Relaxed structures from a DFT study of an adatom of F on free-standing monolayer SnSe (puckered)

They can include metastable forms and reference structures, such as a clean host or a free molecule. Learned potentials proposed many of the starting structures, and made any amorphous part.

A slab (FSe50Sn50, charge +2, net moment 1 μB), relaxed in r2SCAN+rVV10:
101
Lattice="20.8404 0 0 0 22.4615 0 0 0 19" pbc="T T F"
Sn 0.119 0.175 7.4
Sn 16.555 0.179 7.404
Sn 4.187 4.54 7.443
Sn 12.485 4.54 7.444
Sn 16.678 4.541 7.429
Sn 20.838 4.541 7.43
Sn 0.004 9.007 7.429
Sn 4.175 9.012 7.444
Sn 12.498 9.01 7.444
Sn 16.668 9.007 7.429
Sn 4.212 0.046 7.471
Sn 8.338 0.041 7.504
Sn 12.462 0.049 7.471
Sn 8.335 4.528 7.458
Sn 8.336 9.012 7.455
Sn 0.008 13.479 7.469
Sn 4.181 13.508 7.501
Sn 8.337 13.546 7.526
Sn 12.491 13.507 7.499
Sn 16.665 13.478 7.469
Sn 0.04 17.966 7.47
Sn 4.184 18.048 7.548
Sn 8.338 18.011 7.543
Sn 12.492 18.048 7.549
Sn 16.633 17.966 7.47
Se 18.759 20.769 7.607
Se 6.252 2.649 7.705
Se 10.418 2.65 7.707
Se 2.092 2.656 7.693
Se 14.582 2.656 7.694
Se 18.758 2.663 7.685
Se 2.095 7.143 7.669
Se 6.262 7.134 7.692
Se 10.409 7.132 7.692
Se 14.579 7.142 7.672
Se 18.757 7.13 7.66
Se 2.097 11.626 7.706
Se 14.576 11.624 7.703
Se 18.757 11.622 7.69
Se 6.259 11.661 7.737
Se 10.414 11.661 7.737
Se 18.756 16.141 7.737
Se 2.099 20.656 7.707
Se 14.574 20.659 7.708
Se 2.081 16.147 7.762
Se 6.238 16.148 7.775
Se 10.438 16.147 7.774
Se 14.594 16.147 7.763
Se 6.268 20.614 7.753
Se 10.407 20.615 7.755
Sn 18.759 19.888 9.982
Se 0.012 0.409 10.059
Se 16.662 0.411 10.063
Se 0.002 4.891 10.112
Se 4.166 4.894 10.123
Se 8.334 4.879 10.147
Se 12.506 4.893 10.124
Se 16.672 4.89 10.112
Se 0.002 9.361 10.118
Se 4.178 9.372 10.133
Se 8.337 9.378 10.141
Se 12.495 9.371 10.132
Se 16.672 9.362 10.117
Se 4.164 0.408 10.151
Se 8.336 0.431 10.176
Se 12.509 0.409 10.153
Se 0.004 13.845 10.153
Se 16.67 13.842 10.153
Se 4.16 13.883 10.188
Se 8.337 13.911 10.206
Se 12.514 13.881 10.186
Se 0.008 18.433 10.201
Se 4.141 18.44 10.211
Se 8.337 18.37 10.215
Se 12.534 18.441 10.212
Se 16.668 18.436 10.202
Sn 2.079 6.77 10.342
Sn 14.594 6.768 10.344
Sn 18.757 6.767 10.334
Sn 18.757 2.248 10.36
Sn 2.064 2.294 10.376
Sn 6.262 2.309 10.382
Sn 10.41 2.308 10.385
Sn 14.608 2.296 10.377
Sn 6.246 6.764 10.365
Sn 10.424 6.763 10.365
Sn 2.086 11.231 10.379
Sn 6.256 11.242 10.405
Sn 10.417 11.241 10.405
Sn 14.586 11.231 10.376
Sn 18.757 11.227 10.365
Sn 2.1 15.697 10.434
Sn 14.575 15.695 10.435
Sn 18.757 15.68 10.42
Sn 6.265 20.262 10.445
Sn 10.412 20.262 10.445
Sn 2.165 20.445 10.402
Sn 14.511 20.447 10.403
Sn 6.258 15.782 10.455
Sn 10.417 15.78 10.454
F 18.763 20.923 11.6

A slab (FSe50Sn50, charge +1), relaxed in r2SCAN+rVV10:
101
Lattice="20.8404 0 0 0 22.4615 0 0 0 19" pbc="T T F"
Sn 4.211 0.043 7.436
Sn 12.461 0.045 7.437
Sn 0.118 0.178 7.39
Sn 16.554 0.182 7.392
Sn 8.337 0.037 7.466
Sn 4.184 4.537 7.466
Sn 8.335 4.524 7.479
Sn 12.486 4.539 7.468
Sn 16.678 4.542 7.464
Sn 20.836 4.542 7.462
Sn 0.004 8.998 7.482
Sn 4.175 9.004 7.491
Sn 8.336 9.003 7.499
Sn 12.498 9.003 7.492
Sn 16.668 8.998 7.483
Sn 0.007 13.464 7.483
Sn 4.18 13.494 7.505
Sn 8.337 13.534 7.524
Sn 12.493 13.494 7.505
Sn 16.665 13.464 7.483
Sn 0.038 17.959 7.454
Sn 4.183 18.037 7.505
Sn 8.337 18 7.488
Sn 12.491 18.039 7.506
Sn 16.635 17.959 7.453
Se 18.756 20.792 7.602
Se 2.087 2.665 7.736
Se 6.25 2.656 7.738
Se 10.421 2.657 7.739
Se 14.585 2.665 7.735
Se 18.757 2.675 7.745
Se 6.263 20.623 7.747
Se 10.409 20.623 7.748
Se 2.087 20.666 7.707
Se 14.585 20.669 7.707
Se 2.095 7.147 7.755
Se 6.262 7.135 7.76
Se 10.41 7.134 7.76
Se 14.578 7.146 7.756
Se 18.756 7.134 7.751
Se 2.097 11.622 7.766
Se 14.575 11.622 7.767
Se 18.756 11.621 7.763
Se 6.26 11.66 7.787
Se 10.414 11.66 7.788
Se 18.756 16.143 7.758
Se 2.075 16.15 7.779
Se 6.233 16.15 7.777
Se 10.441 16.151 7.778
Se 14.598 16.151 7.783
Se 0.009 0.407 10.044
Se 16.664 0.409 10.047
Sn 18.758 19.89 9.967
Se 4.161 0.405 10.113
Se 8.335 0.427 10.135
Se 12.51 0.406 10.114
Se 0.004 4.89 10.133
Se 4.166 4.888 10.135
Se 12.506 4.888 10.138
Se 16.669 4.889 10.135
Se 8.335 4.872 10.156
Se 0.003 9.368 10.154
Se 4.184 9.38 10.164
Se 8.336 9.384 10.17
Se 12.488 9.379 10.165
Se 16.669 9.369 10.154
Se 0.005 13.856 10.156
Se 4.162 13.896 10.181
Se 8.337 13.929 10.194
Se 12.51 13.895 10.181
Se 16.668 13.855 10.156
Se 0.01 18.439 10.177
Se 4.139 18.448 10.166
Se 8.336 18.379 10.158
Se 12.534 18.45 10.166
Se 16.662 18.443 10.176
Sn 18.758 2.233 10.41
Sn 2.063 2.28 10.409
Sn 6.261 2.292 10.406
Sn 10.408 2.292 10.407
Sn 14.608 2.282 10.408
Sn 6.246 6.744 10.43
Sn 10.424 6.744 10.43
Sn 18.757 6.748 10.422
Sn 2.081 6.752 10.425
Sn 14.592 6.751 10.427
Sn 2.089 11.225 10.436
Sn 14.584 11.225 10.437
Sn 18.757 11.219 10.435
Sn 2.101 15.701 10.441
Sn 14.573 15.699 10.444
Sn 18.757 15.679 10.429
Sn 6.257 15.789 10.447
Sn 10.416 15.788 10.448
Sn 6.264 20.261 10.424
Sn 10.409 20.262 10.425
Sn 2.165 20.447 10.39
Sn 14.506 20.45 10.39
Sn 6.258 11.24 10.453
Sn 10.415 11.239 10.453
F 18.761 20.894 11.61

A slab (FSe50Sn50, charge +1), relaxed in r2SCAN+rVV10:
101
Lattice="20.8404 0 0 0 22.4615 0 0 0 19" pbc="T T F"
Sn 0.059 0.082 7.245
Sn 16.563 0.103 7.198
Se 18.715 20.699 7.305
Sn 4.215 0.049 7.41
Sn 12.461 0.025 7.388
Sn 16.674 4.552 7.424
Sn 20.817 4.555 7.424
Sn 0.006 17.991 7.409
Sn 16.691 18.001 7.385
Sn 8.348 0.012 7.453
Sn 4.172 4.522 7.505
Sn 12.494 4.542 7.481
Sn 8.35 4.556 7.494
Sn 0.003 9.023 7.517
Sn 12.508 9.032 7.545
Sn 16.664 9.027 7.509
Sn 0.007 13.481 7.508
Sn 16.668 13.484 7.507
Sn 4.177 18.003 7.487
Sn 8.341 17.972 7.505
Sn 12.518 17.991 7.479
Sn 4.153 9.024 7.551
Sn 8.318 8.989 7.607
Sn 4.176 13.503 7.571
Sn 8.332 13.53 7.583
Sn 12.487 13.496 7.572
Se 2.117 20.664 7.64
Se 14.563 20.652 7.625
Se 2.034 2.622 7.669
Se 6.268 2.687 7.729
Se 10.416 2.681 7.734
Se 14.592 2.661 7.676
Se 18.757 2.677 7.652
Se 18.75 7.156 7.747
Se 18.767 16.137 7.713
Se 6.258 20.624 7.738
Se 10.417 20.601 7.725
Se 6.21 7.094 7.813
Se 10.415 7.146 7.809
Se 2.097 7.154 7.785
Se 14.577 7.158 7.774
Se 2.097 11.624 7.814
Se 14.569 11.63 7.807
Se 18.76 11.623 7.783
Se 6.241 16.119 7.803
Se 10.436 16.127 7.806
Se 2.054 16.162 7.783
Se 14.634 16.151 7.793
Se 10.398 11.63 7.855
Se 6.256 11.657 7.86
Se 20.613 0.147 9.929
Se 16.731 0.3 9.876
Sn 18.857 20.389 9.908
Se 16.837 18.622 10.033
Se 8.359 0.405 10.119
Se 12.517 0.408 10.064
Se 4.177 0.464 10.09
Se 16.68 4.869 10.1
Se 20.815 4.891 10.1
Se 4.14 18.425 10.144
Se 12.567 18.421 10.133
Se 20.76 18.573 10.083
Se 4.066 4.767 10.203
Se 12.543 4.848 10.162
Se 8.339 4.889 10.186
Se 4.167 9.385 10.225
Se 12.5 9.378 10.223
Se 16.672 9.381 10.182
Se 20.837 9.368 10.192
Se 4.136 13.92 10.241
Se 8.342 13.929 10.25
Se 12.531 13.913 10.242
Se 16.688 13.882 10.173
Se 20.829 13.892 10.174
Se 8.342 18.387 10.17
Sn 14.612 2.229 10.326
Sn 18.726 2.185 10.304
Sn 2.187 2.369 10.32
Se 8.304 9.336 10.282
Sn 2.122 20.378 10.332
Sn 14.622 20.361 10.323
Sn 6.315 2.285 10.395
Sn 10.438 2.27 10.396
Sn 2.023 6.742 10.447
Sn 14.619 6.734 10.436
Sn 18.74 6.754 10.413
Sn 2.075 15.754 10.449
Sn 18.755 15.763 10.396
Sn 6.265 20.25 10.413
Sn 10.451 20.245 10.404
Sn 6.244 6.707 10.463
Sn 10.461 6.729 10.469
Sn 2.074 11.24 10.483
Sn 6.236 11.239 10.523
Sn 10.41 11.219 10.516
Sn 14.594 11.244 10.477
Sn 18.755 11.246 10.456
Sn 6.252 15.79 10.479
Sn 10.43 15.792 10.482
Sn 14.604 15.751 10.455
F 18.654 20.77 11.802

A slab (FSe50Sn50, charge +1, net moment 2 μB), relaxed in r2SCAN+rVV10:
101
Lattice="20.8404 0 0 0 22.4615 0 0 0 19" pbc="T T F"
Se 18.758 20.628 7.003
Sn 16.701 0.003 7.13
Sn 20.815 0.004 7.132
Sn 16.683 4.536 7.232
Sn 20.834 4.535 7.23
Sn 4.163 0.041 7.269
Sn 12.513 0.04 7.269
Sn 8.339 0.054 7.301
Sn 4.157 4.537 7.288
Sn 8.339 4.542 7.284
Sn 12.52 4.537 7.29
Sn 0.006 9.045 7.253
Sn 4.172 9.041 7.265
Sn 8.338 9.029 7.303
Sn 12.504 9.042 7.266
Sn 16.67 9.045 7.254
Sn 0.004 13.537 7.259
Sn 16.673 13.537 7.259
Sn 4.166 13.554 7.297
Sn 8.338 13.562 7.295
Sn 12.509 13.552 7.297
Sn 4.154 18.034 7.29
Sn 8.338 18.017 7.293
Sn 12.522 18.032 7.29
Sn 16.713 18.086 7.316
Sn 20.803 18.088 7.316
Se 2.074 2.653 7.462
Se 6.25 2.664 7.49
Se 10.427 2.665 7.491
Se 14.602 2.654 7.465
Se 18.759 2.657 7.463
Se 6.254 7.146 7.507
Se 10.421 7.148 7.508
Se 2.095 7.168 7.483
Se 14.581 7.168 7.484
Se 18.758 7.17 7.464
Se 2.093 11.658 7.487
Se 6.252 11.678 7.504
Se 10.423 11.676 7.504
Se 14.583 11.658 7.488
Se 18.759 11.657 7.476
Se 6.248 16.146 7.51
Se 10.428 16.145 7.511
Se 2.052 16.182 7.498
Se 14.623 16.18 7.498
Se 18.758 16.166 7.497
Se 2.081 20.614 7.462
Se 6.251 20.639 7.515
Se 10.425 20.639 7.515
Se 14.595 20.613 7.461
Se 16.766 0.287 9.839
Se 20.752 0.288 9.841
Se 4.146 0.426 9.939
Se 12.53 0.425 9.939
Se 16.68 4.911 9.906
Se 20.836 4.91 9.904
Se 0.001 9.405 9.933
Se 4.173 9.408 9.943
Se 12.502 9.407 9.945
Se 16.675 9.405 9.934
Se 16.678 13.901 9.936
Se 20.838 13.902 9.935
Se 8.338 0.431 9.966
Se 4.139 4.877 9.966
Se 8.338 4.893 9.964
Se 12.535 4.879 9.968
Se 8.337 9.406 9.976
Se 4.146 13.926 9.974
Se 8.338 13.918 9.973
Se 12.529 13.925 9.974
Se 4.153 18.399 9.96
Se 8.338 18.396 9.964
Se 12.523 18.399 9.96
Se 16.731 18.472 9.996
Se 20.783 18.473 9.997
Sn 18.756 20.365 10.04
Sn 2.03 2.238 10.122
Sn 14.648 2.235 10.124
Sn 18.758 2.221 10.137
Sn 18.758 6.785 10.132
Sn 18.759 11.289 10.145
Sn 6.246 2.302 10.167
Sn 10.431 2.302 10.168
Sn 2.064 6.781 10.151
Sn 6.235 6.761 10.174
Sn 10.441 6.763 10.174
Sn 14.612 6.783 10.153
Sn 2.084 11.284 10.155
Sn 6.251 11.29 10.17
Sn 10.423 11.289 10.17
Sn 14.592 11.285 10.156
Sn 2.064 15.801 10.168
Sn 6.247 15.797 10.187
Sn 10.428 15.796 10.187
Sn 14.61 15.799 10.168
Sn 18.758 15.785 10.174
Sn 2.071 20.301 10.166
Sn 6.246 20.264 10.195
Sn 10.43 20.264 10.194
Sn 14.604 20.301 10.166
F 18.749 20.521 11.997

A slab (FSe50Sn50, net moment 1 μB), relaxed in r2SCAN+rVV10:
101
Lattice="20.8404 0 0 0 22.4615 0 0 0 19" pbc="T T F"
Se 18.757 20.627 7.033
Sn 16.689 22.448 7.088
Sn 20.826 22.448 7.088
Sn 4.164 0.014 7.241
Sn 12.509 0.013 7.241
Sn 8.337 0.029 7.28
Sn 4.158 4.526 7.309
Sn 8.337 4.529 7.301
Sn 12.516 4.526 7.308
Sn 16.68 4.521 7.251
Sn 20.834 4.522 7.252
Sn 0.002 9.029 7.318
Sn 4.169 9.028 7.339
Sn 12.504 9.027 7.337
Sn 16.67 9.029 7.318
Sn 0.003 13.514 7.32
Sn 16.67 13.514 7.32
Sn 4.158 17.998 7.295
Sn 8.336 17.984 7.311
Sn 12.515 17.998 7.296
Sn 16.703 18.04 7.292
Sn 20.812 18.04 7.293
Sn 8.337 9.021 7.379
Sn 4.166 13.527 7.361
Sn 8.336 13.532 7.362
Sn 12.507 13.527 7.36
Se 18.757 2.648 7.484
Se 2.075 2.655 7.498
Se 6.25 2.664 7.528
Se 10.424 2.663 7.528
Se 14.598 2.654 7.498
Se 18.757 7.163 7.547
Se 18.757 16.142 7.549
Se 2.088 20.603 7.482
Se 6.253 20.626 7.538
Se 10.421 20.625 7.539
Se 14.585 20.602 7.482
Se 6.253 7.147 7.591
Se 10.42 7.147 7.59
Se 2.09 7.16 7.565
Se 14.583 7.16 7.564
Se 2.092 11.647 7.594
Se 14.581 11.646 7.592
Se 18.757 11.647 7.576
Se 6.25 11.658 7.615
Se 10.422 11.659 7.614
Se 6.25 16.126 7.591
Se 10.422 16.126 7.59
Se 2.06 16.157 7.567
Se 14.614 16.156 7.567
Se 16.76 0.275 9.797
Se 20.755 0.276 9.797
Se 4.148 0.412 9.909
Se 8.337 0.419 9.943
Se 12.526 0.411 9.909
Se 16.681 4.885 9.921
Se 20.832 4.885 9.922
Se 4.14 4.863 9.983
Se 8.336 4.877 9.977
Se 12.533 4.863 9.982
Se 4.168 9.39 10.008
Se 8.336 9.392 10.044
Se 12.505 9.39 10.006
Se 16.676 9.393 9.986
Se 20.838 9.392 9.986
Se 4.147 13.92 10.027
Se 8.336 13.907 10.029
Se 12.526 13.92 10.027
Se 16.676 13.9 9.984
Se 20.838 13.901 9.985
Se 4.154 18.398 9.958
Se 8.337 18.395 9.973
Se 12.52 18.396 9.958
Se 16.734 18.471 9.966
Se 20.782 18.47 9.968
Sn 18.758 20.344 10.002
Sn 2.026 2.206 10.143
Sn 14.647 2.204 10.143
Sn 18.757 2.191 10.144
Sn 6.245 2.278 10.191
Sn 10.429 2.277 10.191
Sn 2.061 6.747 10.227
Sn 6.235 6.732 10.25
Sn 10.439 6.731 10.249
Sn 14.612 6.746 10.225
Sn 18.757 6.748 10.208
Sn 18.757 11.263 10.242
Sn 2.067 15.784 10.231
Sn 14.607 15.783 10.231
Sn 18.757 15.775 10.222
Sn 2.071 20.29 10.171
Sn 6.244 20.254 10.207
Sn 10.43 20.253 10.208
Sn 14.603 20.289 10.171
Sn 2.08 11.256 10.259
Sn 6.249 11.259 10.278
Sn 10.425 11.259 10.277
Sn 14.593 11.256 10.257
Sn 6.247 15.777 10.261
Sn 10.426 15.778 10.26
F 18.755 20.498 11.967

A slab (FSe50Sn50, net moment 1 μB), relaxed in r2SCAN+rVV10:
101
Lattice="20.8404 0 0 0 22.4615 0 0 0 19" pbc="T T F"
F -0.001 21.204 6.808
Sn -0.001 22.218 8.513
Sn -0.001 18.033 9.147
Sn 4.149 0.027 9.161
Sn 8.333 0.047 9.183
Sn 12.506 0.047 9.183
Sn 16.69 0.027 9.162
Sn -0.001 4.476 9.195
Sn 4.116 4.509 9.215
Sn 8.318 4.549 9.233
Sn 12.521 4.549 9.233
Sn 16.723 4.509 9.215
Sn 4.164 18.015 9.182
Sn 8.335 17.999 9.219
Sn 12.505 17.999 9.22
Sn 16.675 18.015 9.183
Sn -0.001 9.036 9.275
Sn 4.162 9.041 9.283
Sn 8.334 9.046 9.299
Sn 12.505 9.046 9.299
Sn 16.678 9.041 9.283
Sn -0.001 13.535 9.256
Sn 4.171 13.533 9.27
Sn 8.334 13.535 9.301
Sn 12.506 13.535 9.301
Sn 16.668 13.533 9.27
Se 2.12 20.553 9.306
Se 18.719 20.553 9.307
Se 2.078 2.627 9.389
Se 18.761 2.627 9.389
Se 6.239 2.661 9.412
Se 10.42 2.687 9.424
Se 14.601 2.661 9.413
Se 2.087 16.137 9.425
Se 18.752 16.137 9.426
Se 6.26 20.631 9.392
Se 10.42 20.636 9.418
Se 14.579 20.63 9.392
Se 2.082 7.166 9.477
Se 6.253 7.173 9.483
Se 10.42 7.158 9.489
Se 14.586 7.173 9.483
Se 18.758 7.166 9.477
Se 6.255 11.649 9.511
Se 14.584 11.649 9.511
Se 2.086 11.657 9.491
Se 10.42 11.652 9.521
Se 18.753 11.656 9.491
Se 6.268 16.12 9.461
Se 10.42 16.124 9.467
Se 14.571 16.12 9.461
Se 4.148 0.368 11.85
Se 0 18.415 11.828
Se 8.329 0.421 11.858
Se 12.51 0.421 11.858
Se 16.692 0.368 11.85
Se -0.001 4.863 11.881
Se 4.161 4.891 11.895
Se 8.322 4.889 11.909
Se 12.517 4.889 11.909
Se 16.678 4.891 11.895
Se -0.001 9.414 11.94
Se -0.001 13.928 11.914
Se 4.16 13.924 11.931
Se 16.679 13.923 11.931
Se 4.154 18.406 11.853
Se 8.336 18.395 11.885
Se 12.503 18.395 11.886
Se 16.685 18.406 11.854
Se 4.16 9.408 11.95
Se 8.336 9.405 11.967
Se 12.503 9.405 11.967
Se 16.679 9.408 11.95
Se 8.331 13.914 11.964
Se 12.508 13.914 11.964
Sn 2.015 20.362 11.975
Sn 18.824 20.361 11.976
Se 0 0.321 12.082
Sn 1.997 2.18 12.063
Sn 18.842 2.18 12.063
Sn 6.221 2.272 12.07
Sn 10.42 2.293 12.085
Sn 14.618 2.272 12.07
Sn 2.072 6.737 12.141
Sn 18.767 6.737 12.141
Sn 6.225 6.763 12.145
Sn 14.614 6.763 12.145
Sn 2.082 15.817 12.102
Sn 6.235 15.811 12.133
Sn 10.42 15.785 12.146
Sn 14.604 15.811 12.134
Sn 18.757 15.817 12.102
Sn 6.223 20.263 12.06
Sn 10.42 20.273 12.083
Sn 14.616 20.262 12.061
Sn 10.42 6.755 12.151
Sn 2.078 11.287 12.166
Sn 6.249 11.276 12.183
Sn 10.42 11.286 12.192
Sn 14.591 11.276 12.183
Sn 18.761 11.287 12.166

A slab (FSe50Sn50, net moment 1 μB), relaxed in r2SCAN+rVV10:
101
Lattice="20.8404 0 0 0 22.4615 0 0 0 19" pbc="T T F"
F 0 0.282 7.031
Sn 8.318 8.969 8.74
Sn 12.523 8.969 8.74
Sn 0 13.505 8.742
Sn 4.163 13.497 8.728
Sn 8.332 13.499 8.71
Sn 12.509 13.499 8.71
Sn 16.678 13.497 8.728
Sn 8.332 18.021 8.733
Sn 12.509 18.021 8.733
Sn 8.327 0.035 8.791
Sn 12.513 0.035 8.791
Sn 4.154 0.07 8.828
Sn 16.687 0.07 8.828
Sn 8.328 4.516 8.804
Sn 12.513 4.516 8.804
Sn 0 8.986 8.78
Sn 4.144 8.984 8.762
Sn 16.697 8.984 8.762
Sn 0 18.02 8.77
Sn 4.15 18.028 8.762
Sn 16.69 18.028 8.762
Sn 0 4.43 8.854
Sn 4.109 4.446 8.854
Sn 16.732 4.446 8.854
Se 10.42 11.632 8.94
Sn 0 0.124 8.997
Se 6.223 7.101 9.007
Se 10.42 7.116 9.012
Se 14.618 7.101 9.007
Se 2.081 11.634 8.998
Se 6.251 11.631 8.978
Se 14.59 11.631 8.978
Se 18.76 11.634 8.998
Se 2.081 16.143 9.004
Se 18.76 16.144 9.004
Se 6.231 16.163 8.962
Se 10.42 16.15 8.962
Se 14.61 16.163 8.962
Se 6.238 20.638 9.039
Se 10.42 20.638 9.025
Se 14.603 20.638 9.039
Se 2.025 20.711 9.032
Se 18.816 20.711 9.032
Se 6.23 2.651 9.087
Se 10.42 2.657 9.053
Se 14.611 2.651 9.087
Se 2.075 7.123 9.069
Se 18.766 7.123 9.069
Se 1.997 2.514 9.2
Se 18.844 2.514 9.2
Se 0 9.407 11.44
Se 4.174 9.403 11.422
Se 8.337 9.389 11.396
Se 12.504 9.389 11.397
Se 16.667 9.403 11.422
Se 0 13.887 11.409
Se 4.176 13.886 11.393
Se 8.335 13.897 11.372
Se 12.506 13.897 11.372
Se 16.665 13.886 11.393
Se 0 18.379 11.444
Se 4.144 18.394 11.428
Se 8.335 18.364 11.405
Se 12.506 18.364 11.405
Se 16.696 18.394 11.428
Se 4.172 0.381 11.517
Se 8.336 0.404 11.461
Se 12.504 0.404 11.461
Se 16.668 0.381 11.517
Se 0 4.892 11.513
Se 4.159 4.898 11.499
Se 8.333 4.907 11.466
Se 12.508 4.907 11.466
Se 16.682 4.899 11.499
Sn 6.253 11.27 11.647
Sn 10.42 11.264 11.607
Sn 14.588 11.27 11.648
Sn 6.251 15.765 11.627
Sn 10.42 15.77 11.628
Sn 14.59 15.765 11.628
Sn 10.42 2.271 11.717
Sn 2.077 6.765 11.74
Sn 6.242 6.771 11.683
Sn 10.42 6.774 11.689
Sn 14.599 6.771 11.683
Sn 18.764 6.765 11.74
Sn 2.087 11.272 11.667
Sn 18.754 11.272 11.667
Sn 2.087 15.753 11.667
Sn 18.754 15.753 11.667
Sn 6.243 20.236 11.701
Sn 10.42 20.222 11.685
Sn 14.598 20.236 11.701
Sn 2.055 20.278 11.705
Sn 18.786 20.278 11.705
Sn 6.248 2.255 11.755
Sn 14.593 2.255 11.755
Sn 2.068 2.227 11.909
Sn 18.772 2.227 11.909
Se 0 0.405 11.969

A slab (FSe50Sn50, net moment 1 μB), relaxed in r2SCAN+rVV10:
101
Lattice="20.8404 0 0 0 22.4615 0 0 0 19" pbc="T T F"
Sn 8.311 9.003 6.849
Sn 12.504 8.995 6.843
Sn 16.698 9.002 6.849
Sn 0.005 13.529 6.836
Sn 4.163 13.529 6.837
Sn 8.333 13.518 6.818
Sn 12.504 13.529 6.81
Sn 16.675 13.518 6.818
Sn 8.308 0.039 6.944
Sn 12.505 0.049 6.922
Sn 16.701 0.039 6.944
Se 2.085 2.558 6.915
Sn 0.086 4.416 6.932
Sn 4.083 4.418 6.929
Sn 8.305 4.509 6.927
Sn 12.504 4.529 6.911
Sn 16.703 4.508 6.925
Sn 0.011 8.979 6.853
Sn 4.157 8.979 6.854
Sn 12.504 18.027 6.863
Sn 0.002 18.058 6.907
Sn 4.166 18.057 6.905
Sn 8.32 18.051 6.875
Sn 16.689 18.052 6.875
Sn 0.069 0.139 7.027
Sn 4.1 0.14 7.034
Se 6.245 11.65 7.048
Se 10.421 11.648 7.032
Se 14.588 11.647 7.031
Se 18.764 11.65 7.048
Se 10.415 16.155 7.042
Se 14.593 16.155 7.043
Se 10.414 2.659 7.143
Se 14.594 2.659 7.142
Se 2.084 7.105 7.113
Se 6.247 7.133 7.098
Se 10.407 7.129 7.086
Se 14.601 7.129 7.086
Se 18.762 7.132 7.098
Se 2.084 11.655 7.058
Se 2.084 16.168 7.092
Se 6.244 16.163 7.076
Se 18.765 16.164 7.075
Se 10.42 20.633 7.122
Se 14.588 20.633 7.123
Se 6.232 2.607 7.151
Se 18.776 2.606 7.151
Se 6.237 20.646 7.154
Se 18.771 20.645 7.153
Se 2.085 20.655 7.18
Se 0.001 9.405 9.518
Se 4.167 9.405 9.518
Se 8.339 9.412 9.512
Se 12.504 9.397 9.505
Se 16.67 9.412 9.512
Se 4.171 13.894 9.512
Se 8.34 13.888 9.492
Se 12.504 13.891 9.481
Se 16.669 13.888 9.491
Se 20.838 13.894 9.511
Se 8.352 18.36 9.547
Se 12.504 18.364 9.54
Se 16.656 18.36 9.547
Se 8.344 0.411 9.612
Se 12.504 0.416 9.586
Se 16.663 0.41 9.612
Se 0.005 4.868 9.606
Se 4.163 4.869 9.603
Se 8.324 4.902 9.584
Se 12.504 4.927 9.573
Se 16.685 4.902 9.582
Se 4.171 18.378 9.582
Se 20.838 18.378 9.583
Se 4.205 0.333 9.703
Se 20.803 0.334 9.695
Sn 2.084 11.275 9.723
Sn 6.247 11.279 9.715
Sn 10.419 11.285 9.699
Sn 14.59 11.284 9.698
Sn 18.761 11.279 9.715
Sn 6.255 15.77 9.737
Sn 10.418 15.773 9.706
Sn 14.59 15.773 9.706
Sn 18.753 15.77 9.736
Sn 6.234 2.269 9.84
Sn 10.417 2.288 9.818
Sn 14.591 2.288 9.818
Sn 18.775 2.267 9.84
Sn 2.084 6.719 9.798
Sn 6.201 6.751 9.778
Sn 10.404 6.789 9.762
Sn 14.606 6.788 9.762
Sn 18.807 6.75 9.778
Sn 2.084 15.772 9.75
Sn 10.419 20.239 9.789
Sn 14.589 20.239 9.79
Sn 6.248 20.254 9.825
Sn 18.76 20.255 9.825
Sn 2.084 20.272 9.862
Sn 2.081 2.008 10.473
F 2.074 1.014 12.19

A slab (FSe50Sn50, charge +1), relaxed in HSE06:
101
Lattice="20.9809 0 0 0 22.5508 0 0 0 19" pbc="T T F"
Sn 16.655 0.133 7.243
Sn 0.041 0.085 7.303
Sn 12.544 0.036 7.403
Sn 4.247 0.073 7.429
Sn 16.783 4.577 7.437
Sn 20.957 4.573 7.446
Sn 0.028 18.054 7.413
Sn 16.811 18.077 7.378
Se 18.82 20.793 7.361
Sn 8.41 0.022 7.45
Sn 4.205 4.55 7.501
Sn 8.412 4.588 7.483
Sn 12.57 4.582 7.451
Sn 0.002 9.066 7.514
Sn 4.176 9.065 7.54
Sn 12.596 9.085 7.528
Sn 16.782 9.07 7.499
Sn 0.01 13.542 7.508
Sn 16.786 13.553 7.509
Sn 4.214 18.097 7.497
Sn 8.402 18.06 7.505
Sn 12.608 18.075 7.488
Se 2.053 2.64 7.635
Se 14.669 2.702 7.611
Se 18.884 2.69 7.615
Sn 8.369 9.047 7.571
Sn 4.205 13.566 7.554
Sn 8.388 13.595 7.569
Sn 12.572 13.56 7.557
Se 14.662 20.746 7.581
Se 2.137 20.762 7.607
Se 6.314 2.71 7.663
Se 10.486 2.703 7.665
Se 6.248 7.13 7.732
Se 2.107 7.189 7.721
Se 10.476 7.208 7.716
Se 14.68 7.199 7.699
Se 18.877 7.192 7.685
Se 2.111 11.679 7.745
Se 14.672 11.694 7.731
Se 18.89 11.682 7.723
Se 2.082 16.232 7.738
Se 6.284 16.197 7.736
Se 10.509 16.205 7.736
Se 14.735 16.22 7.747
Se 18.908 16.211 7.666
Se 6.302 20.721 7.685
Se 10.488 20.686 7.662
Se 6.295 11.719 7.782
Se 10.466 11.682 7.775
Se 16.761 0.386 9.909
Sn 19.053 20.382 9.912
Se 20.703 0.095 9.977
Se 16.969 18.691 10.023
Se 8.424 0.418 10.115
Se 12.595 0.413 10.076
Se 4.222 0.491 10.109
Se 12.605 4.911 10.128
Se 16.787 4.898 10.112
Se 20.955 4.927 10.118
Se 12.657 18.506 10.14
Se 20.95 18.618 10.107
Se 4.094 4.792 10.2
Se 8.401 4.935 10.171
Se -0.002 9.412 10.188
Se 4.195 9.436 10.211
Se 8.35 9.382 10.247
Se 12.585 9.432 10.206
Se 16.783 9.431 10.172
Se 16.803 13.946 10.175
Se 4.175 13.976 10.226
Se 8.401 13.996 10.233
Se 12.61 13.969 10.226
Se 20.976 13.953 10.174
Se 4.185 18.515 10.153
Se 8.404 18.466 10.17
Sn 18.831 2.19 10.266
Sn 6.381 2.318 10.329
Sn 10.518 2.291 10.328
Sn 14.686 2.289 10.273
Sn 2.257 2.447 10.287
Sn 18.885 15.827 10.349
Sn 10.534 20.338 10.341
Sn 2.174 20.487 10.29
Sn 14.741 20.452 10.274
Sn 2.036 6.784 10.383
Sn 6.317 6.772 10.382
Sn 10.531 6.798 10.38
Sn 14.709 6.777 10.361
Sn 18.864 6.795 10.351
Sn 2.09 11.294 10.413
Sn 6.276 11.296 10.444
Sn 10.478 11.273 10.433
Sn 14.696 11.305 10.4
Sn 18.882 11.295 10.393
Sn 2.105 15.802 10.404
Sn 14.692 15.811 10.406
Sn 6.305 15.864 10.41
Sn 10.501 15.866 10.41
Sn 6.327 20.345 10.359
F 18.696 20.842 11.757
